DFT results

We ran r2SCAN+rVV10 on monoclinic C₇H₅N₃S₂ (P2₁/c, no. 14) and found that its mean electron effective mass is 2.80 m_e. We ran r2SCAN+rVV10 on hexagonal actinium bromide (P6₃/m, no. 176) and found that its mean electron effective mass is 0.77 m_e. When monoclinic ferrous pyrophosphate (P2₁/c, no. 14) is calculated with r2SCAN+U, the mean electron effective mass is 16.00 m_e. We ran r²SCAN on monoclinic Cs₂RbNdF₆ (P2₁/c, no. 14) and found that its mean electron effective mass is 0.50 m_e. We ran r2SCAN+U+rVV10 on monoclinic MnSn₂Br₆ (C2/m, no. 12) and found that its mean electron effective mass is 0.65 m_e. We ran r2SCAN+U+rVV10 on trigonal RbYNiCl₆ (P312, no. 149) and found that its mean electron effective mass is 26.00 m_e. We ran r²SCAN on monoclinic NaPHSe₃ (C2/m, no. 12) and found that its mean electron effective mass is 0.42 m_e. When C7H15B10N (P-1) is calculated with r2SCAN+rVV10, the mean electron effective mass is 4.80 m_e.